Computed values

DFT (r2SCAN) gives a (0001)-oriented Ca2MnPt3 surface (R-3m) (top layer Mn, then Ca and, on the other side, top layer Ca, then 3 Pt) a mean surface energy of 1.30 J/m² and a mean tensile surface stress averaged over directions of 2.0 N/m. r2SCAN+rVV10 predicts that a (001)-oriented Bi2In5Te surface (Cm) (top layer half a layer of In, then 2 Bi and, on the other side, top layer half a layer of In, then Te) has a mean surface energy of 0.46 J/m² and a mean tensile surface stress averaged over directions of 0.5 N/m. DFT (r2SCAN) predicts that the (101) surface of FeNiRh4Al2 (P4/mmm) (ending in FeNi over 2 Rh and, on the other side, ending in 2 Rh over 2 Al) has a mean surface energy of 2.57 J/m² and a mean tensile surface stress averaged over directions of 2.4 N/m. DFT (r2SCAN) gives a (103)-oriented IrLaMnSi2 surface (I-4m2) (top layer Ir, then Si and, on the other side, top layer Mn, then Si) a mean surface energy of 1.45 J/m² and a mean tensile surface stress averaged over directions of 0.4 N/m.